DFT results

Q: What does harmonic transition-state theory on r2SCAN+rVV10//rev-vdW-DF2 give for the reaction H2* → 2 H* on Ir(211) precovered with 9.1 O per nm² (1.09 nm² cell) (remark: the same calculation in rev-vdW-DF2 missed its lab check on clean surfaces' barriers; the layer has a lower arrangement that the search missed; the search may have missed a lower arrangement of the layer; the saddle is mainly another motion than the bond's breaking)?
A: The log10(reaction probability per collision from the gas) at 300 °C, site blocking by the layer ignored is -0.1.

Q: What does ωB97M-V/SMD//B3LYP-D4 with no outer waters give for the water-solvated [Ce(C10H13N2O8)(H2O)2] complex (distorted dodecahedral, doublet, ligand bound by 2 amine N and 4 carboxyl O, protonated at carboxyl O; ligand, in any protonation state: ethylenediaminetetraacetate)?
A: The net atomic charge of cerium from intrinsic atomic orbitals is 1.38 e, the intrinsic atomic orbital charge on the ethylenediaminetetraacetate ligand is -1.68 e, the mean q_IAO per H₂O ligand is 0.15 e, the IAO charge on the most positive H is 0.439 e and the N_α − N_β on Ce is 1.01.

Task: estimate the HSE06 result for the C_B–Be_B center in hexagonal BN (at the measured lattice, charge -1, spin 1/2, about Cs symmetry, nucleus: B with 3 N at 1.41 to 1.48 Å, 2.47 Å from the atom with the most spin) (remark: in a test radical the isotropic part was over 25% off the all-electron value).
Answer: smallest-magnitude principal value of the ¹¹B hyperfine tensor 1.04 MHz, principal ¹¹B hyperfine coupling constant with the second-largest absolute value -1.30 MHz, ¹¹B principal hyperfine component A_zz (largest in magnitude) 16.3 MHz and core-polarization correction to the ¹¹B Fermi-contact hyperfine coupling -8.73 MHz

Task: estimate the r²SCAN result for the P_In–Mg_In center in zinc-blende InP in F-43m, no. 216 (charge -1, C1 symmetry, local vibrational mode: the 9th highest of 14 found about its light atoms, mostly of atoms other than the defect's P and Mg, in a phonon gap) (remark: its lab check passed, but had no case like this; further local modes may be missing).
Answer: harmonic vibrational frequency 265 cm⁻¹

Task: estimate the LAK on r2SCAN geometries result for an In atom (bonded to 5 O; 3.04 Å from the defect) at an O vacancy with one H 2.3 Å away (charge +1; as H on metal; the missing O was bonded to 1 In, 1 Ga and 2 Zn; the metals nearest to the vacant site are Ga at 2.0 Å, Zn at 2.2 Å, Zn at 2.4 Å, In at 3.0 Å and Ga at 3.1 Å) in am-InGaZnO4 (remark: such values missed their lab check, which had only other elements; a learned potential made the glass).
Answer: ¹¹⁵In quadrupolar coupling constant C_Q -180 MHz

Task: estimate the r2SCAN+rVV10 result for the reaction Ge-Ge + H2 → Ge-H + H-Ge of one molecule with one Ge-Ge bond in amorphous GeSe (at one 2.55 Å bond picked as typical, with the attacked Ge bonded to 2 Se and 2 Ge, and the leaving Ge to 3 Se and 1 Ge at angles of 105°, 115° and 132° to the bond) (remark: this method missed its lab check on reaction energies; a learned potential made the glass; includes a lasting rearrangement of the glass).
Answer: energy of the product minus that of the free molecule plus the empty glass 0.49 eV

Task: estimate the r2SCAN+rVV10 result for F/Ag(100) with 3.0 F atoms nm⁻² adsorbed on the originally clean surface (1.33 nm² surface cell) (remark: from a provisional projection).
Answer: initial mean ICOHP of intact Ag–Ag backbonds, surface Ag later bonded to 1 added F -0.65 eV and mean ICOHP of remaining silver–silver back bonds after the modification at surface Ag attached to 1 added F -0.61 eV

Task: estimate the HSE06 on r2SCAN geometries result for an O atom (bonded to 3 Ga at 1.79 to 1.93 Å) in amorphous Ga2O3 (defect-free, quenched sample 7) (remark: such values missed their lab check; a learned potential made the glass; the sign means little, as η is near 1).
Answer: ¹⁷O NMR quadrupolar coupling parameter C_Q -4.74 MHz